HSE06 run on zincblende InP, P_In defect finished: M_tot (q = +2) = 0 μB, M_tot (q = +1) = 1 μB, M_tot (q = 0) = 0 μB
r²SCAN with HSE06 band edges run on CaMg2N2 (P-3m1), Mg vacancy, in the growth that favours it most finished: formation energy with the Fermi level at midgap = 1.76 eV
HSE06 run on HfZrO4 (Pc), Al on Hf's site next to Y on Zr's site, an ordered alloy (remark: the host may rearrange around Al_Hf–Y_Zr(0); shallow levels aren't counted) finished: max. stable charge state = 0 e
HSE06 run on Al4 O9 Sr3(001) slab (P-1), terminated by Al over 3 O, from the bulk band edges finished: electron affinity χ = 1.20 eV
r²SCAN+rVV10 run on ordered HgTe0.75Se0.25(110) slab (Pmn21), terminated by HgTe over HgTe and HgTe finished: surface energy σ = 0.22 J/m²
r²SCAN+rVV10 with HSE06 band edges run on HfS2 (R-3m), Hf vacancy, in the growth that favours it most finished: defect formation energy at the valence band maximum (q = +1) = 3.18 eV, defect formation energy at the valence band maximum (q = 0) = 3.27 eV, defect formation energy at the valence band maximum (q = -1) = 4.70 eV, defect formation energy at the valence band maximum (q = -2) = 5.70 eV, defect formation energy at the valence band maximum (q = -3) = 7.55 eV, defect formation energy at the valence band maximum (q = -4) = 8.80 eV
r2SCAN run on Cr1 Si1 Ta1(10-10) slab (P-62m), terminated by Ta over Si finished: E_vac − E_F = 4.45 eV
HSE06 run on Mg2 O4 Si1 (Cmc21), Mg_Si defect (remark: further charges may be stable) finished: double acceptor level (2-/-) above E_v = 1.24 eV, double acceptor level (2-/-) below E_c = 5.51 eV
r²SCAN+rVV10 run on Br6 Hf1 Tl2 (R-3) finished: energy above the convex hull = 0.0 meV per atom, atomisation energy per atom = 3.61 eV/atom, D_calc = 6.25 g/cm3, DFT+SOC formation energy = -1.313 eV/atom
r²SCAN with HSE06 band edges run on melilite-type Ba2ZnGe2O7, F_O defect, 8f site at (0.08, 0.18, 0.81) finished: zero-phonon energy for hole capture at a centre of charge -1 = 3.10 eV, Franck–Condon relaxation energy on hole trapping by the -1 charge state = 1.25 eV, mean phonon energy of the q → q + 1 hole-capture transition with q = -1 = 47 meV, lower bound on the Huang–Rhys factor S for hole capture in charge state -1 = 26.7, classical barrier for nonradiative hole capture in charge state -1 = 0.68 eV, emission maximum assuming radiative hole capture by a center of charge -1 = 1.85 eV
r2SCAN run on Ca0.625Sr0.375SnO3 (Pnma), random alloy finished: atomic volume = 12.7 Å³ per atom
r2SCAN run on Heusler Rh2CuSn (Fm-3m), dilute Ni solute (remark: it replaces Cu; with a chemical potential of -0.35 eV for the replaced atom) finished: ΔH_sol (elemental solute reference) = -0.02 eV
r²SCAN+rVV10 with HSE06 band edges run on As4 Ga4 Hg1 Se1 (R3m), O_As defect, 3a site, fractional coordinates 0, 0, 0.05, growth limit where the defect forms most readily finished: defect formation energy at the valence band maximum (q = +1) = 1.70 eV, defect formation energy at the valence band maximum (q = -1) = 2.78 eV
r2SCAN run on Ni1 Pt3(100) slab (P4/mmm), terminated by NiPt over 2 Pt and, on the other side, terminated by 2 Pt over NiPt finished: mean E_surf = 2.20 J/m², average of the principal surface stresses (mean of both faces, tension positive) = 2.1 N/m
r²SCAN+rVV10 with HSE06 band edges run on P2 Pd3 S8 (P-3m1), vanadium at the Pd position finished: zero-phonon energy for hole capture at a centre of charge 0 = 1.47 eV, Franck–Condon relaxation energy on hole trapping by the 0 charge state = 0.27 eV, mean phonon energy of the q → q + 1 hole-capture transition with q = 0 = 31 meV, lower bound on the Huang–Rhys factor S for hole capture in charge state 0 = 8.9, classical barrier for nonradiative hole capture in charge state 0 = 1.32 eV, emission maximum assuming radiative hole capture by a center of charge 0 = 1.20 eV
r²SCAN+U run on Co1 Cr1 O4(011) slab (Cmcm), terminated by 4 O over Cr finished: on-site magnetic moment μ of the outermost Co atoms = 2.49 μB
HSE06 run on zincblende GaAs, Si_As–V_Ga complex (remark: Si_As–v_Ga can rearrange into a lower defect; v_Ga can rearrange into a lower defect) finished: E_bind (E_F = E_v + E_g/2, isolated defects minus complex) = 0.15 eV, E_bind (n-type limit, E_F = E_c, isolated defects minus complex) = -0.96 eV
r2SCAN run on B1 Ni1(111) slab (Cmcm), terminated by B over Ni finished: outward relaxation of surface B atoms relative to the slab center = -0.07 Å
r2SCAN run on Pd1 Sb1 Sm1(0001) slab (P63/mmc), terminated by a half layer of Sm over PdSb finished: direction-averaged surface stress (tensile positive) = -0.4 N/m
r2SCAN run on double perovskite Sr2LuIrO6(010) slab, terminated by O over O and Sr finished: E_vac − E_F = 4.78 eV
r²SCAN with HSE06 band edges run on Ca1 O5 Se2 (Pbca), Y_Ca defect finished: zero-phonon energy for hole capture at a centre of charge 0 = 2.62 eV, Franck–Condon relaxation energy on hole trapping by the 0 charge state = 1.54 eV, mean phonon energy of the q → q + 1 hole-capture transition with q = 0 = 43 meV, lower bound on the Huang–Rhys factor S for hole capture in charge state 0 = 36.1, classical barrier for nonradiative hole capture in charge state 0 = 0.19 eV, emission maximum assuming radiative hole capture by a center of charge 0 = 1.08 eV
r²SCAN with HSE06 band edges run on BiB2O4F (P32), interstitial O finished: N_unpaired (q = +2) = 0.00, N_unpaired (q = +1) = 1, N_unpaired (q = 0) = 0.00, N_unpaired (q = -2) = 0.00
r2SCAN run on stannite Cu2HgSnS4, Si as a dilute alloying solute (remark: it replaces Sn) finished: solution energy referenced to the solute chemical potential at saturation = 0.16 eV, ΔV = -16.4 Å³ per solute atom
r²SCAN with HSE06 band edges run on Ba2 O6 Sn1 Ti1 (Fm-3m), F_O defect (remark: further charges may be stable) finished: zero-phonon energy for hole capture at a centre of charge 0 = 3.61 eV, Franck–Condon relaxation energy on hole trapping by the 0 charge state = 0.87 eV, mean phonon energy of the q → q + 1 hole-capture transition with q = 0 = 80 meV, lower bound on the Huang–Rhys factor S for hole capture in charge state 0 = 10.8, classical barrier for nonradiative hole capture in charge state 0 = 2.16 eV, emission maximum assuming radiative hole capture by a center of charge 0 = 2.74 eV